Relaxed structures from a DFT study of Si on Hf's site near the interface of amorphous HfO2 on amorphous InGaZn4O7

They can include metastable forms and reference structures, such as a clean host or a free molecule. Learned potentials proposed many of the starting structures, and made any amorphous part.

A periodic cell (Ga11Hf39In11O157SiZn44), relaxed in r2SCAN:
263
Lattice="11 0 0 0 11 0 0 0 26.5684" pbc="T T T"
O 4.391 8.575 0.147
O 10.94 7.088 0.552
O 2.947 6.437 0.658
In 1.444 2.484 0.857
O 6.766 8.938 0.931
O 9.707 9.468 0.851
Zn 7.338 7.078 1.124
Zn 0.139 10.761 1.059
O 6.17 5.525 1.306
Zn 5.893 1.764 1.446
O 1.871 9.951 1.405
O 1.26 4.45 1.478
Zn 2.859 8.343 1.461
O 5.156 10.952 1.518
In 7.987 10.479 1.603
O 10.834 1.547 2.021
Zn 4.431 6.003 1.979
Zn 3.31 0.037 2.16
Zn 10.156 7.904 2.183
O 7.791 1.425 2.296
O 2.603 1.834 2.482
O 5.365 3.24 2.538
Zn 5.533 9.114 2.534
O 8.874 4.121 2.689
Zn 6.896 4.354 2.717
Ga 9.28 2.358 2.775
O 8.412 7.256 2.778
O 4.214 7.791 2.871
Zn 1.454 5.184 3.21
O 3.437 5.413 3.593
O 0.103 6.524 3.638
O 7.024 9.96 3.584
Zn 0.965 1.845 3.731
In 3.715 3.217 3.724
O 10.249 9.19 3.884
O 3.966 10.601 4.019
In 9.013 5.727 4.131
Zn 5.768 0.261 4.378
O 1.698 3.536 4.416
O 9.951 1.893 4.508
O 2.177 8.383 4.549
Zn 8.206 8.742 4.506
O 7.054 4.92 4.621
Ga 3.581 7.031 4.622
Zn 10.141 10.955 4.699
Ga 0.395 7.975 4.753
O 5.017 2.1 5.014
O 1.232 0.301 5.115
Ga 2.719 10.048 5.188
Zn 6.358 3.399 5.502
O 8.28 7.221 5.67
O 5.043 7.413 5.668
Zn 1.038 4.714 5.884
O 10.039 4.992 5.863
Zn 9.552 3.097 6.106
Zn 6.517 6.195 6.131
O 8.868 10.401 6.058
O 2.381 6.119 6.193
O 5.992 10.899 6.37
O 0.094 7.976 6.561
Zn 4.629 1.348 6.742
Ga 1.136 1.359 6.672
O 7.76 2.452 6.694
Zn 5.353 9.018 6.703
Ga 7.688 0.545 6.904
O 0.459 3.032 6.897
O 5.333 4.549 6.875
O 3.277 9.503 6.896
In 9.458 6.607 7.338
Zn 10.195 9.616 7.335
O 2.818 1.128 7.379
Zn 3.691 5.352 7.47
Zn 1.976 7.722 7.532
O 0.01 0.369 7.752
O 7.609 5.591 7.979
O 6.347 8.381 8.253
O 5.161 2.078 8.468
In 6.514 3.732 8.451
Ga 2.666 10.5 8.494
O 7.751 0.335 8.717
Zn 0.679 3.955 8.667
O 10.745 5.656 8.726
O 9.381 8.455 8.706
O 3.447 6.947 8.753
O 1.413 9.165 8.826
O 2.627 4.212 8.896
Zn 3.292 2.412 9.259
Zn 4.641 8.357 9.372
Zn 5.753 0.617 9.526
Ga 0.238 0.965 9.501
O 4.207 10.276 9.61
In 6.808 6.489 9.695
In 7.682 9.416 9.744
O 2.057 0.825 9.835
O 10.758 2.68 9.78
O 5.324 5.003 10.059
In 10.878 8.969 10.259
O 7.249 3.186 10.373
In 3.295 5.625 10.446
Zn 8.232 1.435 10.47
Ga 10.351 5.94 10.484
O 10.127 10.957 10.54
O 6.131 8.182 10.724
O 8.51 6.04 10.871
O 6.842 0.089 11.014
O 4.055 2.162 11.091
O 0.559 7.205 11.085
Zn 5.544 3.461 11.441
O 8.934 8.815 11.431
In 3.45 0.011 11.544
Zn 10.866 2.746 11.715
Zn 8.481 4.197 11.733
O 10.544 4.666 11.79
O 3.745 7.259 11.754
O 1.702 9.921 11.982
O 9.026 2.201 12.11
O 2.397 4.677 12.124
Zn 2.059 8.06 12.165
Zn 9.466 10.478 12.338
Zn 2.7 2.674 12.447
Ga 5.318 7.973 12.434
Zn 8.374 7.331 12.545
O 4.955 9.756 12.829
Zn 6.396 0.099 12.882
O 6.573 6.787 12.94
O 0.951 1.863 12.997
Zn 0.728 5.465 13.104
O 5.057 4.057 13.279
O 3.7 0.925 13.466
O 8.208 0.137 13.639
O 8.16 4.21 13.713
Zn 1.119 10.779 13.7
O 6.44 1.899 13.773
Ga 8.302 2.191 13.831
Zn 3.407 4.966 13.806
O 1.575 7.125 13.797
O 10.37 9.767 13.945
Zn 6.447 5.197 13.985
O 9.482 6.78 14.052
Zn 10.911 8.004 14.44
O 2.788 3.115 14.471
Zn 4.154 10.277 14.628
Hf 4.718 2.263 14.715
O 10.998 4.468 14.702
O 2.337 9.632 14.94
Hf 0.84 2.608 14.983
O 4.766 7.934 14.958
O 9.592 2.122 15.226
O 7.364 8.627 15.212
Hf 9.222 5.224 15.285
Hf 8.659 10.063 15.307
O 0.896 0.691 15.546
O 3.002 5.653 15.548
Hf 2.721 7.647 15.501
O 6.993 6.164 15.71
Si 6.127 7.671 15.936
O 4.874 0.593 16.005
O 4.949 3.717 16.136
O 8.011 3.926 16.344
O 0.794 7.779 16.266
O 7.664 0.422 16.436
O 10.091 9.557 16.615
O 1.645 3.186 16.816
Hf 1.273 10.193 16.849
Hf 8.729 2.12 17.144
O 5.191 6.56 17.139
Hf 3.23 4.468 17.17
O 9.711 5.991 17.208
O 5.907 8.838 17.178
O 2.902 8.757 17.274
Hf 6.452 4.761 17.405
Hf 5.906 10.9 17.649
Hf 10.428 7.78 17.74
O 1.929 0.621 18.032
O 10.138 0.908 18.148
O 10.159 3.413 18.114
O 7.237 2.786 18.347
O 2.841 6.107 18.331
Hf 4.277 7.828 18.428
Hf 0.848 2.189 18.508
O 4.795 4.228 18.55
O 0.382 9.443 18.719
O 7.537 5.763 18.821
O 8.804 8.523 18.838
O 7.478 0.113 18.963
O 4.702 9.842 18.97
O 5.115 1.417 19.213
O 2.276 3.692 19.212
Hf 9.35 4.931 19.226
O 0.422 6.961 19.388
Hf 9.389 10.499 19.494
O 5.653 7.388 19.896
Hf 4.179 3.158 20.115
Hf 1.845 5.567 20.106
Hf 7.17 1.88 20.255
Hf 7.667 7.656 20.271
Hf 1.137 8.755 20.445
O 0.598 1.938 20.528
O 8.548 3.572 20.462
O 2.911 7.561 20.473
O 2.419 10.301 20.567
Hf 4.372 10.931 20.568
O 8.98 1.06 20.733
O 10.904 4.66 20.665
O 8.986 6.355 20.899
O 5.895 3.312 21.122
O 10.887 10.305 21.065
O 3.333 1.611 21.215
O 3.555 4.921 21.181
O 8.398 9.441 21.228
O 6.186 0.444 21.428
Hf 9.962 2.636 21.6
Hf 4.728 7.365 21.723
Hf 1.576 0.672 21.852
O 4.701 9.416 21.938
O 10.952 7.94 22.082
O 6.73 7.955 22.188
O 1.419 5.928 22.274
Hf 10.219 5.847 22.443
O 5.755 5.819 22.65
O 7.901 2.455 22.697
Hf 9.874 9.799 22.831
Hf 6.574 10.003 22.768
O 10.821 1.121 22.942
O 1.767 3.246 22.984
Hf 6.572 3.999 22.957
O 1.675 9.652 22.99
O 10.32 3.898 23.173
Hf 2.996 4.663 23.16
O 8.29 5.441 23.414
O 3.541 7.212 23.36
Hf 1.508 7.656 23.514
O 8.291 10.84 23.548
O 4.643 3.437 23.63
O 2.324 0.959 23.798
O 8.822 8.226 23.791
Hf 7.11 7.016 24.106
O 5.739 0.529 24.221
Hf 0.562 2.429 24.491
O 10.932 6.66 24.485
O 6.035 8.822 24.526
Hf 7.774 1.459 24.674
O 10.802 9.6 24.71
Hf 4.064 1.847 24.858
Zn 9.159 4.099 24.886
O 2.433 5.647 24.861
O 7.199 3.54 24.963
Hf 1.844 10.387 25.028
O 9.56 2.056 25.109
O 5.584 6.059 25.252
O 2.15 8.368 25.306
Hf 3.909 7.122 25.491
O 2.417 2.861 25.612
O 0 4.061 25.73
Hf 9.831 8.063 25.655
O 3.673 10.983 25.746
O 8.178 6.951 25.916
O 0.808 0.843 26.046
Hf 5.562 10.136 26.086
O 7.303 0.322 26.313
Zn 5.923 4.357 26.274
O 5.149 2.542 26.354
Hf 1.083 5.614 26.418

A periodic cell (Ga11Hf39In11O157SiZn44), relaxed in r2SCAN:
263
Lattice="11 0 0 0 11 0 0 0 26.5684" pbc="T T T"
O 4.329 8.629 -0.001
O 2.899 6.42 0.533
O 10.903 7.147 0.576
In 1.449 2.576 0.865
O 9.646 9.514 0.946
O 6.641 8.983 0.982
O 1.833 10.023 1.116
Zn 0.033 10.845 1.087
Zn 7.284 7.149 1.163
O 6.127 5.576 1.316
Zn 2.79 8.378 1.326
O 1.111 4.527 1.389
O 5.128 0.007 1.522
Zn 5.86 1.816 1.457
In 7.887 10.491 1.656
Zn 4.349 6.028 1.913
O 10.798 1.606 2.028
Zn 3.265 0.046 2.081
Zn 10.113 7.905 2.246
O 7.736 1.435 2.334
O 2.585 1.838 2.44
O 5.337 3.254 2.586
Zn 5.429 9.108 2.64
O 8.812 4.116 2.732
O 4.041 7.812 2.733
Ga 9.227 2.357 2.824
Zn 6.834 4.405 2.753
O 8.359 7.263 2.8
Zn 1.357 5.163 3.157
O 3.349 5.383 3.475
O 6.955 9.946 3.638
Zn 0.925 1.806 3.714
In 3.676 3.211 3.74
O 0.034 6.496 3.681
O 3.917 10.556 3.949
O 10.235 9.146 3.954
In 8.934 5.721 4.164
Zn 5.696 0.253 4.419
O 1.639 3.5 4.35
O 9.913 1.837 4.532
O 2.101 8.368 4.526
Ga 3.432 6.966 4.569
Zn 8.166 8.754 4.596
O 6.969 4.936 4.654
Ga 0.358 7.917 4.834
Zn 10.157 10.909 4.777
O 1.254 0.31 5.093
O 4.968 2.076 5.067
Ga 2.693 10.006 5.163
O 4.986 7.489 5.354
Zn 6.318 3.402 5.543
O 8.224 7.172 5.698
Zn 1.004 4.63 5.849
O 10.014 4.919 5.856
Zn 9.519 3.034 6.13
O 2.379 5.978 6.054
Zn 6.361 6.301 6.139
O 8.871 10.296 6.089
O 5.957 10.797 6.423
O 0.07 7.888 6.65
Ga 1.179 1.322 6.679
O 7.732 2.356 6.682
Zn 5.176 8.91 6.673
Zn 4.63 1.282 6.801
Ga 7.678 0.451 6.879
O 0.443 2.975 6.921
O 5.374 4.572 6.937
O 3.249 9.577 6.883
In 9.454 6.488 7.314
Zn 3.67 5.342 7.383
O 2.828 1.148 7.472
Zn 10.133 9.492 7.513
O 0.099 0.22 7.7
O 5.918 7.607 7.936
Zn 1.517 7.412 8.001
O 7.904 5.26 8.105
O 5.273 1.984 8.534
In 6.573 3.66 8.486
Ga 2.638 10.363 8.534
O 9.129 8.228 8.63
O 7.829 0.21 8.691
Zn 0.701 3.872 8.715
O 0.067 5.781 8.683
O 3.231 6.793 8.698
O 2.656 4.05 8.944
O 1.356 9.093 9.091
Zn 3.34 2.259 9.253
Zn 4.572 8.156 9.349
Zn 5.923 0.362 9.37
Ga 0.27 0.819 9.447
In 7.004 6.545 9.463
O 4.311 10.153 9.506
O 10.701 2.53 9.739
O 2.081 0.688 9.898
In 8.176 9.495 10.016
O 5.5 4.953 10.052
In 3.421 5.503 10.359
Ga 10.537 6.044 10.435
O 10.137 10.812 10.449
Zn 8.389 1.407 10.486
O 7.461 3.14 10.483
O 6.445 8.27 10.502
O 8.697 6.155 10.79
O 6.964 0.111 11.018
O 4.141 2.097 11.138
In 0.392 9.14 11.089
O 4.01 7.339 11.343
Zn 5.671 3.38 11.386
O 0.749 7.076 11.357
Zn 8.619 4.337 11.535
In 3.811 10.945 11.496
O 10.649 4.578 11.63
Zn 10.851 2.642 11.683
O 9.228 8.832 11.681
O 2.574 4.775 12.145
O 2.274 9.681 12.05
Ga 5.582 7.931 12.163
O 9.238 1.621 12.334
Zn 2.762 2.781 12.341
Zn 8.564 7.287 12.536
Zn 2.607 7.835 12.588
O 5.144 9.642 12.737
Zn 9.51 10.633 12.707
O 1.107 1.828 12.868
O 6.754 6.742 12.86
Zn 6.598 10.993 12.875
Zn 0.84 5.589 12.97
O 5.214 3.928 13.249
O 0.069 9.754 13.343
O 8.415 4.189 13.534
O 3.759 0.659 13.56
Zn 1.636 10.883 13.571
O 6.667 1.784 13.793
Ga 8.434 2.312 13.847
Zn 3.664 5.061 13.777
Zn 6.673 5.053 13.776
O 8.052 10.382 13.938
O 9.608 6.723 14.095
O 1.584 7.174 14.078
O 4.302 7.019 14.205
O 2.932 2.988 14.354
O 0.271 4.393 14.532
Zn 10.805 8.259 14.485
Hf 4.814 2.188 14.623
Zn 4.488 10.115 14.654
Hf 1.012 2.475 14.883
O 6.209 8.573 14.994
O 9.8 2.183 15.164
Hf 9.588 5.124 15.231
Si 5.496 7.174 15.304
O 1.265 0.493 15.445
O 2.911 5.34 15.531
O 6.45 5.885 15.594
Hf 7.686 9.752 15.747
O 3.194 9.306 15.815
Hf 2.57 7.262 15.947
O 5.074 0.67 15.963
O 9.323 8.797 16.064
O 4.957 3.477 16.23
O 8.135 3.982 16.156
O 0.84 8.289 16.356
O 7.778 0.625 16.503
O 1.651 3.043 16.726
O 4.641 7.241 16.728
Hf 8.905 2.221 17.047
Hf 1.731 10.248 16.997
O 9.913 6.06 17.073
Hf 3.196 4.294 17.165
Hf 6.522 4.551 17.351
O 6.327 9.568 17.358
Hf 10.277 7.962 17.633
Hf 6.068 0.673 17.784
O 10.224 3.569 17.939
O 2.377 6.051 17.909
O 2.062 0.79 18.149
O 7.181 2.73 18.119
O 10.175 1.062 18.173
Hf 4.742 8.642 18.21
O 2.693 8.88 18.365
O 0.199 9.7 18.45
Hf 0.88 2.307 18.537
O 4.814 4.551 18.537
O 7.6 5.719 18.582
O 4.652 10.537 18.812
O 8.797 8.732 18.864
O 2.399 3.723 19.112
Hf 9.475 5.084 19.123
O 7.549 0.387 19.178
O 0.328 7.138 19.326
O 5.232 1.815 19.396
Hf 9.439 10.709 19.589
O 5.672 7.747 19.739
Hf 1.768 5.722 19.918
Hf 1.338 8.951 20.05
Hf 4.24 3.429 20.17
O 8.717 3.661 20.318
O 0.117 4.576 20.301
Hf 7.717 7.864 20.33
O 0.722 1.939 20.502
Hf 7.283 2.092 20.527
Hf 4.418 0.226 20.643
O 2.715 7.524 20.707
O 2.536 10.435 20.718
O 9.124 1.255 20.897
O 8.99 6.455 20.85
O 10.991 10.347 20.973
O 5.984 3.68 21.104
O 3.365 5.013 21.206
O 3.391 1.844 21.315
O 8.416 9.591 21.274
O 6.216 0.636 21.53
Hf 10.232 2.899 21.519
Hf 4.642 7.491 21.644
O 4.78 9.555 21.802
Hf 1.613 0.776 21.962
O 10.952 8.099 22.104
O 6.731 8.047 22.162
O 1.193 5.938 22.308
O 5.607 5.985 22.559
O 7.642 2.579 22.683
Hf 9.97 6.271 22.685
Hf 6.623 10.081 22.74
O 1.375 3.124 22.802
Hf 10.02 9.935 22.836
O 10.788 1.125 22.945
O 10.088 4.238 22.993
Hf 6.39 4.186 23.057
Hf 2.621 4.577 23.061
O 1.52 9.832 23.136
O 3.596 7.568 23.356
Hf 1.544 7.751 23.388
O 8.069 5.557 23.481
O 4.438 3.549 23.585
O 8.302 10.876 23.582
O 8.935 8.111 23.682
O 2.3 1.042 23.912
Hf 7.037 7.178 24.148
O 5.686 0.664 24.241
O 6.114 9.008 24.5
Hf 7.673 1.508 24.64
Hf 0.454 2.377 24.566
O 10.953 6.796 24.554
O 2.387 5.749 24.683
Zn 9.078 4.138 24.777
O 10.67 9.781 24.834
Hf 4.021 1.948 24.88
O 7.128 3.584 25.007
O 9.484 2.136 25.051
O 5.569 6.102 25.196
Hf 1.812 10.414 25.183
O 2.03 8.374 25.291
Hf 3.859 7.141 25.405
O 2.325 3.029 25.54
O 10.932 4.168 25.561
Hf 9.829 8.171 25.708
O 3.651 0.099 25.802
O 8.104 7.174 25.933
O 0.753 0.959 26.102
Hf 5.518 10.227 26.112
O 7.269 0.397 26.324
Zn 5.903 4.419 26.321
Hf 1.023 5.702 26.303
O 5.042 2.652 26.408

A periodic cell (Ga11Hf39In11O157SiZn44), relaxed in r2SCAN:
263
Lattice="11 0 0 0 11 0 0 0 26.5684" pbc="T T T"
O 4.374 8.556 0.145
O 10.906 7.12 0.571
In 1.488 2.555 0.736
O 2.889 6.473 0.654
O 9.699 9.509 0.895
O 6.73 8.956 0.958
Zn 0.133 10.811 1.035
Zn 7.314 7.102 1.13
O 6.139 5.541 1.305
Zn 5.872 1.768 1.419
O 1.269 4.479 1.421
Zn 2.825 8.35 1.456
O 1.828 9.949 1.454
O 5.144 10.959 1.516
In 7.963 10.501 1.597
O 10.856 1.607 1.961
Zn 4.4 6.037 1.962
Zn 3.292 0.056 2.114
Zn 10.149 7.957 2.194
O 7.795 1.451 2.26
O 2.622 1.877 2.376
O 5.413 3.217 2.576
O 8.887 4.141 2.648
Zn 5.495 9.151 2.561
Ga 9.293 2.374 2.725
Zn 6.913 4.367 2.689
O 8.406 7.27 2.787
O 4.195 7.8 2.892
Zn 1.472 5.183 3.167
Zn 0.978 1.839 3.639
O 3.451 5.401 3.577
O 0.117 6.522 3.642
O 7.026 9.975 3.597
In 3.728 3.201 3.701
O 10.238 9.186 3.931
O 3.977 10.599 3.98
In 9.032 5.723 4.105
Zn 5.769 0.235 4.423
O 1.705 3.512 4.377
O 9.943 1.89 4.468
Zn 8.191 8.713 4.466
O 7.082 4.895 4.609
Ga 3.574 7.02 4.635
O 2.177 8.388 4.589
Zn 10.125 10.965 4.716
Ga 0.398 7.967 4.771
O 5.022 2.061 5.024
O 1.271 0.329 5.055
Ga 2.741 10.061 5.163
Zn 6.364 3.367 5.462
O 8.258 7.223 5.671
O 5.031 7.406 5.728
Zn 1.023 4.695 5.835
O 10.024 4.976 5.839
Zn 9.548 3.073 6.066
O 2.369 6.095 6.113
Zn 6.505 6.156 6.078
O 8.879 10.432 6.11
O 5.995 10.84 6.429
Ga 1.19 1.381 6.604
O 0.088 7.964 6.588
O 7.764 2.441 6.727
Zn 4.687 1.342 6.781
O 5.338 4.498 6.838
O 0.452 3.021 6.869
Zn 5.307 8.97 6.854
O 3.293 9.556 6.894
Ga 7.674 0.528 6.966
In 9.439 6.597 7.32
O 2.856 1.185 7.376
Zn 3.696 5.331 7.374
Zn 10.18 9.613 7.365
Zn 1.961 7.726 7.503
O 0.1 0.348 7.684
O 7.57 5.618 7.963
In 6.572 3.729 8.421
O 5.25 2.064 8.51
Ga 2.679 10.544 8.484
Zn 0.638 3.917 8.649
O 3.419 6.903 8.607
O 6.18 8.406 8.586
O 10.657 5.578 8.689
O 9.351 8.448 8.742
O 7.696 0.307 8.786
O 2.587 4.19 8.837
O 1.478 9.172 8.837
Zn 3.328 2.428 9.204
Ga 0.264 0.995 9.416
Zn 5.781 0.581 9.617
Zn 4.415 8.35 9.57
In 6.728 6.543 9.652
O 4.208 10.32 9.655
O 2.066 0.866 9.818
O 10.693 2.665 9.795
In 7.727 9.397 9.91
O 5.314 5 9.978
In 3.22 5.636 10.328
In 10.939 8.987 10.258
O 7.388 3.21 10.427
Ga 10.329 5.936 10.441
O 10.134 10.961 10.372
Zn 8.263 1.425 10.472
O 8.492 6.129 10.841
O 0.638 7.14 10.895
O 4.091 2.227 11.028
O 6.911 0.021 11.147
O 6.486 7.945 11.213
Zn 5.58 3.501 11.327
O 3.798 7.528 11.268
O 9.115 8.949 11.541
In 3.425 0.064 11.562
Zn 10.835 2.685 11.747
Zn 8.434 4.356 11.724
O 10.468 4.604 11.736
O 1.665 9.945 11.968
O 2.443 4.822 12.116
Zn 2.096 8.049 12.059
O 9.15 1.686 12.305
Zn 9.589 10.723 12.266
Zn 2.779 2.84 12.373
Zn 8.234 7.455 12.433
Ga 5.162 7.939 12.636
O 4.813 9.758 12.907
O 1.092 1.985 12.989
Zn 6.545 10.713 13.03
O 5.267 4.15 13.13
Zn 0.622 5.468 13.061
O 3.752 1.089 13.394
O 1.292 7.221 13.596
O 8.181 4.199 13.668
Zn 1.203 10.964 13.689
O 6.655 1.598 13.76
Zn 3.585 5.221 13.776
O 9.49 6.709 13.82
O 6.676 7.315 13.755
Ga 8.334 2.357 13.862
O 4.044 7.13 13.928
O 10.349 10.119 13.929
Zn 10.659 8.188 14.215
Zn 6.447 5.211 14.282
O 3.053 3.351 14.413
O 7.46 9.601 14.374
Hf 4.946 2.404 14.544
Zn 4.11 10.561 14.645
O 10.983 4.343 14.671
O 2.397 9.751 14.879
Hf 1.246 2.798 15.045
O 9.383 1.678 15.235
Hf 2.527 7.603 15.245
Hf 9.319 5.365 15.343
Si 7.204 7.963 15.286
Hf 8.966 10.464 15.461
O 1.088 0.887 15.559
O 2.665 5.7 15.748
O 5.567 3.842 15.785
O 7.343 6.242 15.775
O 4.873 0.883 15.966
O 0.643 8.023 16
O 8.708 8.366 15.982
O 6.041 8.524 16.317
O 8.245 3.973 16.374
O 7.691 0.5 16.65
O 10.356 10.045 16.802
Hf 1.448 10.222 16.793
O 1.849 3.271 16.911
O 3.126 8.606 16.996
Hf 8.828 2.238 17.223
O 9.911 6.036 17.154
O 4.971 6.131 17.213
Hf 6.491 4.728 17.417
Hf 3.186 4.859 17.492
Hf 10.302 7.975 17.542
Hf 5.959 0.662 17.706
Hf 4.832 8.034 17.807
O 1.982 0.624 18.077
O 10.297 3.538 18.097
O 7.073 2.634 18.189
O 10.105 1.063 18.358
Hf 0.917 2.229 18.521
O 4.781 4.022 18.49
O 0.789 9.092 18.498
O 4.991 10.058 18.577
O 2.702 6.257 18.735
O 7.655 5.823 18.774
O 8.862 8.635 18.92
O 7.412 0.258 19.162
Hf 9.55 5.142 19.2
O 5.071 1.552 19.318
O 2.225 3.755 19.357
O 0.099 6.748 19.4
Hf 9.245 10.63 19.582
O 5.604 7.534 19.737
Hf 4.111 3.202 20.215
O 8.633 3.514 20.285
Hf 7.646 7.663 20.28
Hf 1.679 5.548 20.351
Hf 1.055 8.706 20.392
Hf 4.359 10.855 20.393
O 0.6 1.889 20.507
Hf 7.171 1.963 20.452
O 2.419 10.218 20.537
O 10.835 4.606 20.806
O 8.951 1.063 20.955
O 8.858 6.321 21.028
O 10.829 10.237 20.956
O 5.871 3.443 21.133
O 2.51 7.456 21.11
O 3.343 1.532 21.156
O 8.29 9.473 21.275
O 3.458 4.88 21.391
O 6.055 0.485 21.465
Hf 10.027 2.706 21.55
Hf 4.649 7.271 21.628
O 4.711 9.357 21.73
Hf 1.589 0.65 21.842
O 10.914 7.858 22.073
O 6.67 7.925 22.152
O 1.27 5.702 22.507
O 5.752 5.831 22.589
Hf 10.077 5.895 22.615
O 7.734 2.477 22.661
Hf 6.552 9.968 22.676
O 1.533 2.978 22.777
Hf 9.905 9.793 22.832
O 10.8 1.004 22.956
Hf 6.456 4.027 23.043
O 1.459 9.659 22.969
O 10.182 3.852 23.237
Hf 2.749 4.372 23.302
O 3.691 7.372 23.415
Hf 1.625 7.594 23.352
O 8.246 10.782 23.549
O 4.553 3.37 23.606
O 8.212 5.405 23.572
O 2.448 0.829 23.739
O 8.869 8.133 23.727
Hf 7.061 7.053 24.096
O 5.686 0.548 24.244
Hf 0.398 2.38 24.464
O 10.957 6.701 24.532
O 6.055 8.87 24.503
Hf 7.707 1.404 24.631
Hf 4.056 1.748 24.843
O 2.443 5.68 24.841
O 10.692 9.711 24.79
O 7.106 3.459 25.025
Zn 9.06 4.057 24.977
Hf 1.782 10.351 24.974
O 9.479 2.014 25.148
O 5.574 6.025 25.223
O 2.117 8.362 25.217
O 2.337 2.975 25.31
Hf 3.903 7.115 25.471
Hf 9.827 8.087 25.648
O 10.945 4.07 25.735
O 3.615 10.953 25.804
O 8.128 7.057 25.922
O 0.846 0.902 26.023
Hf 5.528 10.122 26.096
O 7.246 0.339 26.311
Zn 5.84 4.336 26.305
O 4.956 2.575 26.413
Hf 1.035 5.673 26.367
